DFT results

Task: estimate the LC-ωPBE result for Mg2GeSe4 (No. 227) (+1.5% (001) biaxial strain).
Answer: calculated bandgap 5.05 eV
As measured, unstrained Mg2GeSe4 (orthorhombic, Pnma) has a band gap of 2.02 eV (single crystal).

Task: estimate the optB86b-vdW result for ZrPd7 (No. 225) (at 3 gigapascals).
Answer: calculated bandgap 0.00 eV

Q: What does r2SCAN give for Zr4MnPdP2 (No. 6)?
A: The calculated bandgap is 0.00 eV.

Task: estimate the PBEsol result for HfMo3N4 (No. 12) (-2% uniaxial deformation along [001]).
Answer: calculated bandgap 0.00 eV

Task: estimate the r²SCANh result for AgAuGa2Se4 (No. 82) (under uniaxial strain of +2.25% in the [100] direction, other dimensions fixed).
Answer: calculated bandgap 0.70 eV

Q: What does B3PW91 give for InAl2P2As (No. 156) (lattice parameters set to GaAl2P2As values)?
A: The calculated bandgap is 1.74 eV.

Q: What does HSE06 give for Sn3Ge2Si3 (P3m1) (at 1 GPa)?
A: The calculated bandgap is 0.00 eV.

Task: estimate the r2SCAN result for Sn3Te (No. 82).
Answer: calculated bandgap 0.00 eV

Task: estimate the HSE06+D3(BJ) result for C6H4S4 (P-1) (at 1 GPa).
Answer: calculated bandgap 2.49 eV

Task: estimate the HSE06 result for YZn2Sn2 (No. 129).
Answer: calculated bandgap 0.00 eV

Q: What does LDA give for CoPtNiSi3 (Pmm2) (-2.4% uniaxial strain along [100])?
A: The calculated bandgap is 0.00 eV.

Task: estimate the HSE06 result for ZnAl2SnN4 (No. 6) (Pm configuration, 46% heteroatomic pairs).
Answer: calculated bandgap 2.16 eV